Simulation summary

A Bi atom occupying an Ir lattice site (site 2 of 2) in TaIr (space group Pmma) (1 in 12) was studied in DFT (PBEsol), where its density of states within about 0.4 eV of the Fermi energy equals 0.715 states/eV per atom.
Within BLYP, a neutral Si vacancy (site 7 of 8) in SnSi8C (space group Cm) (30-atom cell) is found to have a density of states within about 0.4 eV of the Fermi energy of 0.289 states/eV per atom.
Within r2SCAN+rVV10, a Co atom occupying a Zr lattice site in dizirconium silicide (Zr2Si) (space group I4/mcm) (1 in 16) is found to have a density of states within about 0.4 eV of the Fermi energy of 0.574 states/eV per atom, a spin polarisation of the electronic states near the Fermi level of 3.93 %, a total spin moment ms of the cell of 2.355 μB and a maximum local spin moment of 1.853 μB.
Within DFT (PBEsol), Ta3NbCr3 (space group P-6m2) is found to have a density of states within about 0.4 eV of the Fermi energy of 0.877 states/eV per atom and an alloy formation enthalpy from the P6/mmm parent compounds Ta4Cr3 and Nb4Cr3 of 1.666 meV/atom.
Within DFT-LDA, Ag8SbAs2 (space group C2/m) is found to have a density of states within about 0.4 eV of the Fermi energy of 0.258 states/eV per atom.
Within DFT (PBEsol), a neutral Sr vacancy in SrMg2Pd (space group Cmcm) (32-atom cell) is found to have a density of states within about 0.4 eV of the Fermi energy of 0.526 states/eV per atom.
Within r2SCAN meta-GGA, Al substituting for In in ZrNi4In (space group F-43m) (1 in 4) is found to have a density of states within about 0.4 eV of the Fermi energy of 0.792 states/eV per atom.
A Na atom occupying a Ta lattice site in cubic tantalum carbide (1 in 27) was studied in mBEEF, where its density of states within about 0.4 eV of the Fermi energy equals 0.263 states/eV per atom.
An As atom occupying a N lattice site in Zr3GaN2 (space group P63/mmc) (1 in 12) was studied in DFT (PBEsol), where its density of states within about 0.4 eV of the Fermi energy equals 0.416 states/eV per atom.
A Ru atom occupying an Ir lattice site (site 1 of 2) in Ti2MnIr2NiAl2 (space group P-4m2) (1 in 8) was studied in r2SCAN+SOC, where its density of states within about 0.4 eV of the Fermi energy equals 0.440 states/eV per atom.
TaNbC2 (space group R-3m) was studied in rev-vdW-DF2, where its density of states within about 0.4 eV of the Fermi energy equals 0.349 states/eV per atom.
Within MS0, a neutral Ti vacancy (14-fold site) in Ti7Al6 (space group R-3m) (52-atom cell) is found to have a density of states within about 0.4 eV of the Fermi energy of 0.771 states/eV per atom.
Within r2SCAN+D3(BJ), Pt substituting for Ta (site 1 of 3) in TaSe2 (space group P-6m2) (1 in 16) (remark: doubtful: the cells may differ in a second way, such as a distortion that only some of them made, so their differences needn't come from the stated change) is found to have a density of states within about 0.4 eV of the Fermi energy of 0.477 states/eV per atom.
A H atom occupying a N lattice site (site 2 of 3) in Hf4N3 (space group R3m) (16.7% H) was studied in DFT (PBEsol) (remark: doubtful: the average over energy may be far from the value at the Fermi level itself, and can even change the other way), where its density of states within about 0.4 eV of the Fermi energy equals 0.469 states/eV per atom.
Within r2SCAN+rVV10, a Pb atom occupying an In lattice site in Zr3ZnIn2 (space group P4/mmm) (1 in 18) is found to have a density of states within about 0.4 eV of the Fermi energy of 0.701 states/eV per atom.
Within r2SCAN meta-GGA, a Ga atom occupying a Ta lattice site in beta-ditantalum nitride (5.56% Ga) is found to have a density of states within about 0.4 eV of the Fermi energy of 0.323 states/eV per atom.
Within DFT (PBEsol), a Fe atom occupying a Co lattice site (site 8 of 8) in Ir3Rh5Co8 (space group P3m1) (12.5% Fe) is found to have a density of states within about 0.4 eV of the Fermi energy of 1.212 states/eV per atom, a spin polarisation of the electronic states near the Fermi level of -19.11 %, a total spin moment ms of the cell of 15.68 μB and a maximum local spin moment of 2.663 μB.
Within HSE06 hybrid DFT, neutral Ga on the Zn site (4-fold site) in Ca2Zn3Ga4Si (space group P-4m2) (30-atom cell) is found to have a density of states within about 0.4 eV of the Fermi energy of 0.198 states/eV per atom.
A neutral N vacancy (site 2 of 2) in Zr4N3 (space group C2/m) (42-atom cell) was studied in DFT (PBEsol), where its density of states within about 0.4 eV of the Fermi energy equals 0.404 states/eV per atom.
ZrTiMoCu (space group F-43m) was studied in HSE06 hybrid DFT, where its density of states within about 0.4 eV of the Fermi energy equals 0.611 states/eV per atom.
Hf3Co4Si4 (space group Immm) was studied in r2SCAN meta-GGA, where its density of states within about 0.4 eV of the Fermi energy equals 0.604 states/eV per atom.
Within DFT (PBEsol), Y2Ni3TiGe4 (space group C222) is found to have a density of states within about 0.4 eV of the Fermi energy of 0.508 states/eV per atom.
Within r2SCAN+rVV10+SOC, Si substituting for As (5-fold site) in HfZrGe2As2 (space group P4mm) (1 in 8) is found to have a density of states within about 0.4 eV of the Fermi energy of 0.319 states/eV per atom.
Within DFT (PBEsol), a neutral Ag vacancy in CuPt-type PdAg (32-atom cell) is found to have a density of states within about 0.4 eV of the Fermi energy of 0.538 states/eV per atom.